Formula & Space group & Case & Theory & Remark & ΔE_sub [eV] \\
\hline
cubic Laves phase NbCr2 & - & Cd substituting for Nb, 1 in 8 & PET-OMAD-S (machine-learned potential) & - & 1.12 \\
ZrNiSi & P4/nmm & Al substituting for Ni, 1 in 8 & BLYP & doubtful: it includes the strain energy of another functional's geometry & 0.40 \\
Ga5Al3P6As2 & Cm & C substituting for P (site 4 of 6), 1 in 12 & PET-MAD-S 1.6 (machine-learned potential) & - & 2.57 \\
Ir1 O6 W1 & Fm-3m & Mo substituting for W, 1 in 4 & LDA & doubtful: it includes the strain energy of another functional's geometry & 0.95 \\
Fe2Pt & Fd-3m & Ag substituting for Pt, 1 in 8 & r2SCAN & - & 1.30 \\
Co1 Mn3 Si4 & R3 & Ir substituting for Co, 1 in 4 & r2SCAN & - & -0.54 \\
Bi3 Pd3 Sb1 & R-3 & As substituting for Bi, 1 in 12 & PBEsol & - & 0.27 \\
Zr2TiGeO8 & P2 & Si substituting for Ge, 1 in 4 & HSE06 & - & -2.65 \\
Mo1 S2 Te2 W1 & R3m & Bi substituting for S (next to 3 Mo), 1 in 8 & PET-OMat-S (machine-learned potential) & doubtful: it includes the strain energy of another functional's geometry & 1.88 \\
Ir1 Pt2 Ti1 & P4/mmm & Ag substituting for Pt, 1 in 16 & PBEsol & - & 1.49 \\
Cu4 In2 Mg1 Ti1 & P4/mmm & Pd substituting for Cu, 1 in 16 & PBEsol & - & -1.06 \\
Nb5 Sn1 & C2/m & Sb substituting for Sn, 1 in 4 & PET-OMat-S (machine-learned potential) & - & -0.11 \\